Computed values

Gd substituting for Cd in wurtzite cadmium(II) sulfide (P6_3mc) was studied in DD-RSH-CAM, where its distance from the Gd atom to its nearest neighbour, S (charge +1) equals 2.64 Å and its displacement of the Gd atom from the lattice site (charge +1) equals 0.08 Å.